{"compound": "LuYAl2O6", "space_group": "R32", "method": "PW91", "calculated min. direct gap [eV]": 5.302}
{"compound": "zirconium titanate (ZrTiO4)", "space_group": "Pmmn", "method": "PBE", "cell length a [Å]": 3.478, "b [Å]": 3.548, "unit-cell parameter c [Å]": 10.57, "mass density [g cm⁻³]": 5.169, "average nearest-neighbor distance [Å]": 1.985, "lab value": "ZrTiO4 (orthorhombic, Pbcn): density 5.15 g/cm³ (theoretical density from unit cell)"}
{"compound": "VSn2Se6", "space_group": "P-3m1", "system": "+3.38% shear strain between [11-20] and [0001]", "method": "PBE+D3(BJ)", "density of states within about 0.2 eV of the Fermi energy [states/eV per atom]": 0.367, "spin polarization ratio near the Fermi energy [%]": 68.97, "maximum spin magnetic moment on a single atom [μ_B]": 1.452, "strain energy E_s [meV/atom]": 1.005, "tangential stress [GPa]": 0.402}
{"compound": "Cd2Hg2S3Se", "space_group": "P3m1", "system": "+2% biaxial strain in the (10-10) plane, other dimensions held", "method": "PBE", "strain energy E_s [meV/atom]": 7.069, "average in-plane normal stress (+ tensile, − compressive) [GPa]": 1.994}
{"compound": "Pb3Ge5", "space_group": "Cm", "system": "on the lattice of Sn3Ge5", "method": "RPBE", "density of states at the Fermi energy [states/eV per atom]": 0.165}
{"compound": "cuprous oxide (Cu2O)", "space_group": "Pn-3m", "method": "rSCAN", "calculated min. direct gap [eV]": 0.805, "lab value": "band gap 2.16 eV"}
{"compound": "Ge5SnN8", "space_group": "I-4", "method": "PET-OMat-S (machine-learned potential)", "incompressibility [GPa]": 163}
{"compound": "Bi8Se3S", "space_group": "P3m1", "method": "r2SCAN", "density of states within about 0.4 eV of the Fermi energy [states/eV per atom]": 0.427}
{"compound": "ZrTiGe2", "space_group": "R-3m", "system": "-1.6% uniaxial strain along [0001]", "method": "PBE", "cell length a [Å]": 3.842, "unit-cell parameter c [Å]": 17.81, "mass density [g cm⁻³]": 6.221, "average nearest-neighbor distance [Å]": 2.640, "d_min(Ti–first shell) [Å]": 2.610, "maximum first-shell Ti–neighbour separation r_max [Å]": 2.610}
{"compound": "AuAg2AsS4", "space_group": "P-42m", "method": "WC", "average volume per atom [Å3/atom]": 22.4}
{"compound": "Ti4CN3", "space_group": "Pmmm", "system": "-3% biaxial strain in the (010) plane", "method": "GFN1-xTB (tight binding)", "strain energy E_s [meV/atom]": 23.63, "average in-plane normal stress (+ tensile, − compressive) [GPa]": -14.37}
{"compound": "HfTa2C3", "space_group": "Immm", "system": "-1% biaxial strain in the (001) plane", "method": "LDA", "cell length a [Å]": 3.119, "b [Å]": 4.418, "unit-cell parameter c [Å]": 9.515, "mass density [g cm⁻³]": 14.60, "average nearest-neighbor distance [Å]": 2.207, "d_min(Ta–first shell) [Å]": 2.206}
{"compound": "monoclinic Cr3Se4", "system": "-1% uniaxial strain along [010]", "method": "LDA", "density of states within about 0.2 eV of the Fermi energy [states/eV per atom]": 0.419, "spin polarization ratio near the Fermi energy [%]": 16.08, "maximum spin magnetic moment on a single atom [μ_B]": 3.341, "strain energy E_s [meV/atom]": 0.614, "tension-positive uniaxial stress [GPa]": -1.099, "lab value": "unstrained Cr3Se4 (C2/m): ordered moment 4 μB (for Cr, 4.2 K, Cr I site)"}
{"compound": "Sc2AlN3", "space_group": "P-3m1", "system": "+1.2% uniaxial strain along [0001]", "method": "PBEsol", "calculated electronic band gap [eV]": 0.40}
{"compound": "Sr2TiMoO6", "space_group": "I4/m", "method": "rSCAN", "remark": "doubtful", "net spin moment [μ_B/atom]": 0.16}
{"compound": "hafnium germanate (HfGeO4)", "space_group": "I-4m2", "method": "rSCAN", "directionally averaged hole effective mass (harmonic mean) [m₀]": 3.443}
{"compound": "vanadium disulfide (VS2)", "system": "nanosheet", "method": "PBEsol", "density of states within about 0.2 eV of the Fermi energy [states/eV per atom]": 0.339, "spin polarization ratio near the Fermi energy [%]": -14.16, "maximum spin magnetic moment on a single atom [μ_B]": 0.784}
{"compound": "Pr6Fe16Ge7", "space_group": "Fm-3m", "method": "PBE", "average volume per atom [Å3/atom]": 16.5}
{"compound": "CdZnS2", "space_group": "P3m1", "system": "-4.5% biaxial strain in the (0001) plane", "method": "HSEsol", "calculated electronic band gap [eV]": 1.98}
{"compound": "Ga2AlAs3", "space_group": "Cm", "method": "PBE", "mass density [g cm⁻³]": 4.540, "average nearest-neighbor distance [Å]": 2.489, "cell length a [Å]": 7.050, "b [Å]": 12.21, "unit-cell parameter c [Å]": 7.049, "β angle of the conventional unit cell [°]": 109.5}
{"compound": "Mg7Zr", "space_group": "Fm-3m", "method": "MACE-MPA-0 (machine-learned potential)", "lowest Γ-point phonon frequency excluding acoustic modes (imaginary reported as negative) [cm⁻¹]": 82.66}
{"compound": "Sr4Mn2O7", "space_group": "Cmce", "method": "r2SCAN", "maximum spin magnetic moment on a single atom [μ_B]": 3.600}
{"compound": "Sn3GeSe4", "space_group": "I4/mmm", "method": "r2SCAN", "mass density [g cm⁻³]": 5.944, "average nearest-neighbor distance [Å]": 2.905, "cell length a [Å]": 5.933, "unit-cell parameter c [Å]": 23.64}
{"compound": "KF", "space_group": "Fm-3m", "system": "at 2.5 GPa", "method": "HSE06@PBE", "calculated min. direct gap [eV]": 8.687, "lab value": "KF (rock salt, Fm-3m) at ambient pressure: band gap 10.8 eV (mostly low-temperature values)"}